First-principles data

crystal; space group; case; method; volume per atom [A^3/atom]
orthorhombic Ca2Sn; Pnma, No. 62; -; PET-OMat-S (machine-learned potential); 31.7
triclinic ordered Sr0.5Ca0.5Ti2O5; P1, No. 1; under biaxial strain of -1% in the (100) plane; r2SCAN; 12.8